Computed values

formula, space group, system, functional, remark, result
ScVB2O6, #148, -, HSE, -, net magnetic moment μ 0.20 μB per atom
Zr4Ti4CuAg3, Cm, -1.5% biaxial strain in the (010) plane, r²SCAN, -, unit-cell parameter a 8.708 angstrom; b 8.983 angstrom; c lattice constant 6.070 angstrom; crystal density 7.068 g/cm^3; average distance from each atom to its closest neighbor 2.785 angstrom; distance from zirconium to the closest atom in its first coordination shell 2.898 angstrom
Ca2AsI, #156, shear strain of +3.38% between the [0001] and [1-100] directions, PBEsol+D3(BJ)+SOC, doubtful, harmonic mean of the directional hole effective masses 0.963 m_e
TiFeSi2, #225, cell parameters taken from MnFeSi2, PBEsol+DMFT, -, largest local d moment surviving at long times in the paramagnet 0.774 Bohr magnetons; maximum equal-time d-shell moment 1.815 Bohr magnetons; m*/m_band 1.702
Cr3Ge, #225, -, WC, doubtful, atomic volume 12.1 Å³ per atom
C6Al2Cl10N2Te4, #2, -, DFT-LDA, doubtful: it includes the strain energy of another functional's geometry, heat of formation -0.49 eV/atom
Pt7Pb, #225, "biaxial ε∥ = +1%, (110) plane", r²SCAN, -, atomic volume 16.4 Å³ per atom
Ag4CuCl5, #160, -, GFN1-xTB (tight binding), -, harmonic mean of the directional hole effective masses 6.197 m_e
Rb2TaSBr5, I4mm, on the lattice of Cs2TaSBr5, GGA-PBEsol, -, computed energy gap 1.67 eV
V7Cu, #229, -, PET-OMAD-S (machine-learned potential), -, atomic volume 12.7 Å³ per atom
CrV3P4, Pm, -, HISS, -, computed energy gap 0.00 eV
CoNiAgSb4, #12, "biaxial ε∥ = -0.5%, (010) plane", DFT-LDA, -, DOS near EF (about ±0.4 eV) 0.567 states/eV per atom
AgCNTe, Pnnm, -, MACE-MPA-0 (machine-learned potential), without LO-TO splitting, maximum zone-center phonon frequency (no LO-TO splitting) 2176 cm-1
SrMgZnSi2, #131, -, SCAN+rVV10, -, DOS near EF (about ±0.4 eV) 0.266 states/eV per atom
Sn3S2Se2Te2, #156, P3m1 atomic arrangement with 0% mixed pairs, PET-OMat-S (machine-learned potential), doubtful: it includes the strain energy of another functional's geometry, heat of formation -0.22 eV/atom
NbAg5Zn4, #123, -, r²SCAN, -, DOS near EF (about ±0.2 eV) 0.391 states/eV per atom
Ni3AgCuIn3, #25, cell parameters taken from Ni3AgCuAl3, GGA-PBEsol, -, DOS near EF (about ±0.2 eV) 0.423 states/eV per atom
Mn2Fe3Pt2Ni3, #123, -, GGA-PBEsol, not the ground state, heat of formation -0.05 eV/atom
Fe2Pt5Zn, #139, "collinear AFM, moments changing sign from one (110) plane to the next", GGA-PBEsol, -, DOS near EF (about ±0.4 eV) 0.871 states/eV per atom; largest local magnetic moment (spin contribution) 2.881 Bohr magnetons; ΔE relative to the FM-initialized calculation 95.67 meV per Fe atom
Hf6ScGaN, #156, -, r²SCAN, -, DOS near EF (about ±0.2 eV) 0.827 states/eV per atom; isotropic shear modulus μ (Hill approximation) 58.14 GPa; Hill Young's modulus EH 149.5 GPa; single-crystal elastic constant C11 188.5 GPa; single-crystal elastic constant C12 89.24 GPa; single-crystal elastic constant C13 70.05 GPa
C4H9NO3, P212121, -, r2SCAN+D3(BJ), -, computed minimum direct band gap 5.686 eV
2H-CuGaO2, -, uniaxially strained by +2% along [0001], mBJ, -, electron band mass 0.55 m_e
CrFCl2, #71, -, HSE12, -, net magnetic moment μ 0.75 μB per atom
BiAs7O12, #1, -, HSE06+D3(BJ), -, computed minimum direct band gap 3.644 eV